{"formula": "Ga2 Mg1 O8 V3", "sg": "C2/m", "case": "(100) facet, top layer MgVO4, then Ga, from the bulk band edges", "xc": "HSE", "ionisation energy [eV]": 5.71}
{"formula": "Ba1 Ge7 P12", "sg": "R-3", "case": "(10-11) facet, top layer Ge, then P, from the bulk band edges", "xc": "HSE", "ionisation energy [eV]": 5.47}
{"formula": "stannite Ag2CdSnS4", "case": "(103) facet, top layer S, then Sn, from the bulk band edges", "xc": "r²SCAN+rVV10", "ionisation energy [eV]": 5.83}
{"formula": "Ag2MgGaF7 weberite", "case": "(013) facet, top layer 2 F, then F and Ag3Ga, from the bulk band edges", "xc": "HSE", "ionisation energy [eV]": 7.68}
{"formula": "Ba1 Fe4 In1 O7", "sg": "P21", "case": "(001) facet, top layer Fe, then O, from the bulk band edges", "xc": "r²SCAN+U", "ionisation energy [eV]": 4.96}
{"formula": "Al1 Bi1 S3", "sg": "P21/c", "case": "(10-1) facet, top layer S, then S and S, from the bulk band edges", "xc": "r²SCAN+rVV10", "ionisation energy [eV]": 6.48}
{"formula": "Ag2 Ba1 Se4 Sn1", "sg": "I222", "case": "(010) facet, top layer 2 Se, then BaAg2Sn, from the bulk band edges", "xc": "HSE", "ionisation energy [eV]": 5.06}
{"formula": "Mg2Cd3TeS4", "sg": "I-4m2", "case": "(100) surface, ending in Mg2Cd3TeS4 over Mg2Cd3TeS4, from the bulk band edges", "xc": "HSE", "ionisation energy [eV]": 5.72}
{"formula": "Ge1 N1 Te1", "sg": "C2/m", "case": "(11-1) facet, top layer Te, then Ge, from the bulk band edges", "xc": "HSE", "ionisation energy [eV]": 4.57}
{"formula": "SrAl2S4 (strontium thioaluminate)", "sg": "Cccm", "case": "(023) facet, top layer AlS, then S, from the bulk band edges", "xc": "r²SCAN", "ionisation energy [eV]": 6.55}
{"formula": "B1 Cu1 S2", "sg": "P21", "case": "(10-1) facet, top layer B, then S, from the bulk band edges", "xc": "HSE", "ionisation energy [eV]": 6.36}
{"formula": "Au1 Bi1 Ca1 Sr1", "sg": "F-43m", "case": "(331) facet, top layer half a layer of Au, then Ca, from the bulk band edges", "xc": "r²SCAN+rVV10", "ionisation energy [eV]": 3.36}
{"formula": "Ga1 In3 Sb4", "sg": "I-42m", "case": "(110) facet, top layer InGaSb2, then Sb, from the bulk band edges", "xc": "HSE", "ionisation energy [eV]": 4.84}
{"formula": "As1 Bi3 Se3", "sg": "P21/m", "case": "(001) facet, top layer BiSe, then Se, from the bulk band edges", "xc": "HSE", "ionisation energy [eV]": 5.08}
{"formula": "ZnAl2Se2S2", "sg": "C2", "case": "(100) surface, ending in Se (out of SeS) over S (out of SeS) and ZnAl2, from the bulk band edges", "xc": "r²SCAN", "ionisation energy [eV]": 7.22}
{"formula": "Mo1 O5 Si1 Sr1", "sg": "C2/c", "case": "(110) facet, top layer SiO, then O, from the bulk band edges", "xc": "HSE", "ionisation energy [eV]": 6.46}